rev-vdW-DF2 run on CdSnAsP (space group I2_12_12_1) finished: V/N = 27.3 Å^3/atom